DFT results

| formula | symmetry | theory | result | measured |
|---|---|---|---|---|
| monoclinic cobalt(IV) oxide (CoO₂) | C2/m | r2SCAN+U+rVV10 | hole effective mass at 19° from the c* axis 1.5 mₑ; effective hole mass parallel to b 2.5 mₑ; hole band mass in a direction inclined at 19° to [100] 2.5 mₑ | - |
| A15 V₃Au | - | DFT-r2SCAN | magnitude of the spin contribution to the vanadium magnetic moment in the presence of SOC 1.14 μ_B | - |
| tetragonal iron monoboride (FeB) | I4₁/amd | DFT-r2SCAN | density 6.78 g/cm³ | FeB (Pnma): density 6.75 g/cm³ |
| rhombohedral Cu₃O₂ | R3̄m | DFT-r2SCAN | Cu–O nearest-neighbor distance 1.81 angstrom | - |
| monoclinic Ba₂MnCrO₆ | C2/m | r2SCAN+U | Cr–O nearest-neighbor distance 1.89 angstrom; Mn–O nearest-neighbor distance 1.89 angstrom; Ba–O nearest-neighbor distance 2.86 angstrom | - |
| PdSe2O5 | C2/c | r2SCAN+rVV10 | bulk modulus B 28 GPa | - |
| UCoSn | P-62m | DFT-r2SCAN | magnitude of the spin contribution to the uranium magnetic moment in the presence of SOC 2.07 μ_B; total spin mag. moment incl. SO coupling 2.04 μB per formula unit | - |
| LaWB4 | Pbam | DFT-r2SCAN | elastic stiffness C11 441 GPa; elastic stiffness C12 45.4 GPa; elastic stiffness C13 111 GPa; elastic stiffness C22 431 GPa; elastic stiffness C23 118 GPa; elastic stiffness C33 400 GPa | - |
| Th7Ru3 | P63mc | DFT-r2SCAN | optical reflectivity R at 450 nm 60 %; optical reflectivity R at 550 nm 65 %; optical reflectivity R at 633 nm 67 %; optical reflectivity R at 650 nm 68 % | - |
| rhombohedral Sc₄PdAgZn₂ | R3̄m | DFT-r2SCAN | rigidity modulus 41.3 GPa; Young's modulus (Y) 108 GPa; Poisson's ratio σ 0.31; density 5.82 g/cm³; bulk modulus −V(∂P/∂V) 92.4 GPa; Ranganathan–Ostoja-Starzewski anisotropy index 0.71 | - |
| tetragonal Ba₂MnO₄ | I4/mmm | r2SCAN+U | electron effective mass for density of states calculations 1.5 mₑ; CB effective density of states at 300 K 4.4e+19 per cm³; energy difference from the first conduction band to the next with the same spin 1.35 eV; hole eff. mass 1.7 mₑ; m_h* (DOS) 4.4 mₑ; valence band effective density of states N_v at 300 K 2.3e+20 per cm³ | - |
| triclinic TlWF₆ | P1̄ | r2SCAN+U | hole mass m_h at 20 degrees from [011] 6.7 mₑ; hole mass m_h at 22 degrees from [111̄] 16 mₑ; hole mass m_h at 12 degrees from [11̄1] 28 mₑ | - |
| Mg2Pd3Pt4 | C2/m | DFT-r2SCAN | plasma frequency ω_p 3.36 eV; rms electron group velocity at E_F 3.04 ×10⁵ m/s; electrical resistivity times electron MFP 15.7 ×10⁻¹⁶ Ω m²; plasma frequency along the direction where it is lowest 2.98 eV; largest principal plasma frequency 3.98 eV; ρλ product along the best axis 12.0 ×10⁻¹⁶ Ω m² | - |
| triclinic C₂₀H₁₁ClN₂O₂ | P1̄ | r2SCAN+rVV10 | energy above the convex hull 279 meV/atom; atomisation energy per atom 5.52 eV/atom; density 1.58 g/cm³ | - |
| CaNiRuO6 | C2 | r2SCAN+U | E_f -1.47 eV/atom | - |
| SrSnS3 | Cmcm | DFT-r2SCAN | Sn–S nearest-neighbor distance 2.55 angstrom; Sr–S nearest-neighbor distance 2.95 angstrom | - |